Simulation summary

Q: What does SevenNet-0 (machine-learned potential) give for neutral V_N (next to 3 Al and 1 In) in orthorhombic indium aluminum nitride (InAl3N4) (No. 38) (32 atoms per supercell, pure elements as reference)?
A: The defect formation energy is 3.65 eV.

Task: estimate the r²SCAN result for Co3Ni4 (I4/mmm).
Answer: energy of formation -0.01 eV/atom

Task: estimate the r²SCAN result for a trigonal GaAl3As3Sb(11-20) slab (No. 156) (6.1-Å-thick slab).
Answer: ionization energy 5.42 eV

Task: estimate the HSE12 result for a (10-10) slab of trigonal lead cadmium selenide (Pb2CdSe3) (No. 164) (10.9-Å-thick slab).
Answer: theoretical smallest direct gap 1.773 eV

Q: What does r²SCAN give for ScSbSe (P4/nmm)?
A: The volume is 24.4 Å³/atom.

Q: What does GGA-PBEsol give for an orthorhombic GaB2As2Sb(100) slab (No. 44) (7.1-Å-thick slab)?
A: The electron affinity is 4.49 eV.

Q: What does r²SCAN give for orthorhombic Pb4Sn4SeS5Te2 (No. 42) (remark: doubtful: the cell and its end members may not have kept one structure)?
A: The energy of mixing from Pb2Sn2S3Te and Pb2Sn2Se3Te in the Pmm2 structure is 5.801 meV/atom.

Task: estimate the r²SCAN result for an orthorhombic Ti-Nb-Mo-Co compound TiNbMoCo(100) slab (No. 44) (6.4-Å-thick slab).
Answer: density of states within about 0.2 eV of the Fermi level 0.894 states/eV per atom, spin polarisation near the Fermi level 4.56 % and largest spin moment on one atom 1.417 μB

Q: What does PBE0 give for Si substituting for Te in Sb2Se2Te (R3m) (14.3% Si) (remark: doubtful)?
A: The theoretical widest gap near the Fermi level is 0.720 eV and the theoretical gap between filled and empty levels is 0.720 eV.

Task: estimate the optB86b-vdW result for W_Au in L10 AuCu (No. 123) (site fraction 1/16).
Answer: density of states within about 0.4 eV of the Fermi level 0.374 states/eV per atom

Q: What does AM05 give for a (11-20) film of HgSnBi2 (about 9 Å thick ({110} on the underlying cubic axes), with Mg for the outermost Hg)?
A: The work function is 3.90 eV.

Q: What does WC give for a hexagonal Sr-Au-In compound SrAu2In(10-10) slab (No. 194) (12.4-Å-thick slab)?
A: The work function is 2.96 eV.

Q: What does r²SCAN give for triclinic LiAg3Cd2Ge2Se6Te2 (No. 1)?
A: The energy of formation is -0.45 eV/atom.

Q: What does r²SCAN give for a monoclinic Ni-Au-Ag-Sn compound Ni2AuAgSn4(010) slab (No. 12) (4.1-Å-thick slab)?
A: The theoretical band gap is 0.00 eV.

Q: What does HSE give for Ni_Pd (next to 3 Ag, 6 Pd and 5 Sc) in rhombohedral Sc-Pd-Ag compound Sc3Pd4Ag (No. 166) (site fraction 1/16)?
A: The density of states within about 0.4 eV of the Fermi level is 0.466 states/eV per atom.

Q: What does r²SCAN+rVV10 give for Rh4Ni5 (I4/mmm) (remark: doubtful: it includes the strain energy of another functional's geometry)?
A: The energy of formation is 0.03 eV/atom.

Q: What does WC give for W_Sc (3-fold site) in hexagonal scandium gallium nitride (Sc4GaN3) (No. 194) (W doping level: 3.12%)?
A: The density of states within about 0.4 eV of the Fermi level is 0.232 states/eV per atom.

Q: What does r²SCAN+rVV10 give for a neutral Mo vacancy in MoTiTe4 (P-6m2) (24-atom cell)?
A: The density of states within about 0.4 eV of the Fermi level is 0.596 states/eV per atom.

Q: What does MS-B86bl give for a (110) slab of monoclinic tin selenide (Sn3Se4) (No. 12) (3.8-Å-thick slab)?
A: The ionization energy is 5.05 eV.

Q: What does SevenNet-0 (machine-learned potential) give for orthorhombic Mn-Co-Pt compound Mn6Co5Pt (No. 71)?
A: The shear modulus (Hill average) is 47.42 GPa, the Young's modulus (Hill average) is 130.7 GPa, the Poisson's ratio (Hill average) is 0.378, the longitudinal speed of sound in a polycrystal is 5.254 km/s, the transverse speed of sound in a polycrystal is 2.325 km/s and the elastic Debye temperature is 332.9 K.

Q: What does r²SCAN give for neutral Hf_Zr (site 1 of 4) in monoclinic hafnium zirconium titanium nitride (Hf3Zr4TiN8) (No. 8) (simulation box of 48 atoms)?
A: The mean outward shift of the defect site's first shell of neighbours is -0.038 Å and the largest shift of a host atom is 0.039 Å.

Q: What does r²SCAN give for rhombohedral hafnium vanadium molybdenum oxide (HfV2MoO6) (No. 146)?
A: The largest spin moment on one atom is 2.000 μB.

Task: estimate the PET-OMat-S (machine-learned potential) result for the (10-10) surface of HfNi3Zn2 (P-3m1) (7.2 Å film).
Answer: surface energy 1.74 J/m2

Q: What does DFT-LDA give for a (100) film of TlInSe (about 11 Å thick (on the ordered crystal's own axes))?
A: The work function is 3.86 eV.